{"formula": "C18H16O2", "sg": "P21/c", "xc": "DFT-LDA", "remark": "doubtful: it includes the strain energy of another functional's geometry", "formation energy [eV per atom]": -0.18}
{"formula": "In3Al2As2Sb3", "sg": "R3m", "xc": "r2SCAN meta-GGA", "formation energy [eV per atom]": -0.31}
{"formula": "HfV2NiSi4", "sg": "Pm", "xc": "MACE-MPA-0 (machine-learned potential)", "formation energy [eV per atom]": -0.45}
{"formula": "CdNi5", "sg": "Cmmm", "xc": "DFT (PBEsol)", "formation energy [eV per atom]": 0.09}